We ran rev-vdW-DF2 on r²SCAN+rVV10 geometries on one He atom in a-SiOₓ (x = 1.75, Si<sub>40</sub>O<sub>70</sub> model) (remark: not checked against measurements; the glass is a bond-switching model; in some cells a structure isn't fully relaxed) and found that its solution energy at the lowest site (from the free gas, negative if bound, median over 5 cells) is -0.06 eV.
We ran r²SCAN on r²SCAN+rVV10 geometries on one Ne atom in La<sub>2</sub>Si<sub>2</sub>O<sub>7</sub> (amorphous) (remark: not checked against measurements; a learned potential made the glass; in some cells counted from a lower form of the glass, or a structure isn't fully relaxed) and found that its solution energy at the lowest site (from the free gas, negative if bound, median over 5 cells) is 0.14 eV.
When one N2 molecule in Y<sub>2</sub>O<sub>3</sub> (amorphous) is calculated with r²SCAN on r²SCAN+rVV10 geometries (remark: not checked against measurements; a learned potential made the glass; in some cells counted from a lower form of the glass), the solution energy at the lowest site (from the free gas, negative if bound, median over 5 cells) is 0.64 eV.
We ran r²SCAN+rVV10 on one H2 molecule in As<sub>2</sub>Se<sub>3</sub> (amorphous) (remark: not checked against measurements; a learned potential made the glass) and found that its solution energy at the lowest site (from the free gas, negative if bound, median over 5 cells) is -0.07 eV and its solution energy at the lowest site with zero-point energy (from the free gas, negative if bound, median over 5 cells) is -0.01 eV.
We ran r²SCAN+rVV10 on one triplet O2 molecule in SnO<sub>2</sub> (amorphous) (remark: not checked against measurements; a learned potential made the glass; the search can miss sites where the gas takes an electron or reacts) and found that its solution energy at the lowest site (from the free gas, negative if bound, median over 5 cells) is 0.99 eV and its solution energy at the lowest site with zero-point energy (from the free gas, negative if bound, median over 5 cells) is 1.05 eV.